Calculated properties

1. ZrCo2H4 (space group I41/a): MACE-MPA-0 (machine-learned potential) lowest optical phonon at the zone centre (negative if imaginary) 90.32 cm⁻¹
2. InFeO3 (space group R-3c): SevenNet-0 (machine-learned potential) lowest optical phonon at the zone centre (negative if imaginary) -152.1 cm⁻¹
3. MoNiSi2 (space group Pmn21): PET-OMat-S (machine-learned potential) lowest optical phonon at the zone centre (negative if imaginary) 125.4 cm⁻¹
4. TiPtSi (space group Pnma), +2% biaxial strain in the (010) plane: r2SCAN+rVV10 lowest optical phonon at the zone centre (negative if imaginary) 75.94 cm⁻¹
5. In2CS (space group P3m1), +2% biaxial strain in the (0001) plane: DFT-PBEsol lowest optical phonon at the zone centre (negative if imaginary) 66.10 cm⁻¹
6. Pb2PTaO6 (space group Amm2): MACE-MPA-0 (machine-learned potential) lowest optical phonon at the zone centre (negative if imaginary) -105.8 cm⁻¹
7. Pb2FeCoO6 (space group Fm-3m): PET-OMat-S (machine-learned potential) lowest optical phonon at the zone centre (negative if imaginary) -176.9 cm⁻¹
8. Li2SbVO6 (space group R-3), on the lattice of Li2SbNbO6: vdW-DF-C09 lowest optical phonon at the zone centre (negative if imaginary) 66.82 cm⁻¹
9. Ba2RuNbO6 (space group Pmmm): SevenNet-0 (machine-learned potential) lowest optical phonon at the zone centre (negative if imaginary) 79.81 cm⁻¹
10. CoCl2, sheet, -1.5% uniaxial strain along a shortest lattice vector: SevenNet-0 (machine-learned potential) lowest optical phonon at the zone centre (negative if imaginary) 137.9 cm⁻¹
11. PbO, sheet, -0.5% biaxial strain in its plane: DFT-PBE lowest optical phonon at the zone centre (negative if imaginary) 76.38 cm⁻¹
12. cubic diamond (C), +1% biaxial strain in the (001) plane: DFT (r2SCAN) lowest optical phonon at the zone centre (negative if imaginary) 1297 cm⁻¹
13. galena (PbS), +0.5% biaxial strain in the (001) plane: DFT (LDA) lowest optical phonon at the zone centre (negative if imaginary) 44.93 cm⁻¹
14. Al2SeS (space group R3m): SevenNet-l3i5+D3(BJ) (machine-learned potential) lowest optical phonon at the zone centre (negative if imaginary) 58.63 cm⁻¹
15. Hg3S2Te (space group P3m1): DFT-PBE lowest optical phonon at the zone centre (negative if imaginary) 17.58 cm⁻¹
16. Ba2ZrSnO6 (space group P4/mmm), +0.5% biaxial strain in the (001) plane: rigid-ion Morse (force field) lowest optical phonon at the zone centre (negative if imaginary) 95.36 cm⁻¹
17. chalcopyrite ZnSnAs2 (space group I-42d): DFT-PBE lowest optical phonon at the zone centre (negative if imaginary) 62.71 cm⁻¹
18. WMoSe4 (space group P-6m2), +0.8% biaxial strain in the (0001) plane: rev-vdW-DF2 lowest optical phonon at the zone centre (negative if imaginary) 23.97 cm⁻¹
19. CuPt-ordered Ga2PAs, +1.5% biaxial strain in the (11-20) plane, other dimensions held: PET-OMat-S (machine-learned potential) lowest optical phonon at the zone centre (negative if imaginary) 68.70 cm⁻¹
20. cubic CsPbF3 (space group Pm-3m), -0.75% biaxial strain in the (001) plane: MACE-MPA-0 (machine-learned potential) lowest optical phonon at the zone centre (negative if imaginary) -39.59 cm⁻¹
21. GeSi3 (space group P-4m2): DFT (r2SCAN) lowest optical phonon at the zone centre (negative if imaginary) 132.4 cm⁻¹
22. Zn3SSe2 (space group I-4m2): DFT-PBE lowest optical phonon at the zone centre (negative if imaginary) 64.01 cm⁻¹
23. Pt2Al3 (space group P-3m1): MACE-MPA-0 (machine-learned potential) lowest optical phonon at the zone centre (negative if imaginary) 99.04 cm⁻¹
24. ilmenite-type LiNbO3 (space group R-3): MACE-MPA-0 (machine-learned potential) lowest optical phonon at the zone centre (negative if imaginary) 150.7 cm⁻¹
25. FeSi-type OsSi: PET-OMat-S (machine-learned potential) lowest optical phonon at the zone centre (negative if imaginary) 120.7 cm⁻¹
26. ScSbSe2Te (space group R3m): PET-OMat-S+D3(BJ) (machine-learned potential) lowest optical phonon at the zone centre (negative if imaginary) 53.80 cm⁻¹
27. Sc2MgTl (space group Fm-3m), on the lattice of Li2MgTl: PET-OMat-S (machine-learned potential) lowest optical phonon at the zone centre (negative if imaginary) 167.7 cm⁻¹
28. Ti4Ta3VC8 (space group C2/m): PET-OMAD-S (machine-learned potential) lowest optical phonon at the zone centre (negative if imaginary) 136.0 cm⁻¹
29. rutile TiO2, +1.5% biaxial strain in the (110) plane: DFT (LDA) lowest optical phonon at the zone centre (negative if imaginary) -104.1 cm⁻¹, mean electronic relative permittivity 8.129, long-wavelength refractive index (mean over directions) 2.851; vs experimental value: unstrained TiO2 (rutile, P42/mnm): electronic permittivity 7.37 (weighted mean over directions), refractive index 2.71 (average)
30. TiCu (space group P4/nmm): PET-MAD-S 1.6 (machine-learned potential) lowest optical phonon at the zone centre (negative if imaginary) 175.8 cm⁻¹
31. Hf3PtS8 (space group R-3m): PET-MAD-S 1.6 (machine-learned potential) lowest optical phonon at the zone centre (negative if imaginary) 34.78 cm⁻¹
32. Si3As4 (space group I-43d): DFT (LDA) lowest optical phonon at the zone centre (negative if imaginary) 46.05 cm⁻¹